Formula & Symmetry & System & Functional & Specific surface energy [J m-2] \\
\hline
TaCaBa$_2$O$_6$ & C2/m & (010) surface, film thickness 11.9 Å & SevenNet-l3i5 (machine-learned potential) & 0.88 \\